orthorhombic InFeCa (No. 74) by r²SCAN → volumetric mass density 5.02 g/cm^3, energy relative to the most stable decomposition products 53 meV atom⁻¹, cohesion energy 3.39 eV per atom, D(E_F) 0.53 per eV per atom
triclinic Sc2Mg2Te5 (No. 2) by r2SCAN+rVV10 → volumetric mass density 5.04 g/cm^3, energy relative to the most stable decomposition products 30 meV atom⁻¹, cohesion energy 3.96 eV per atom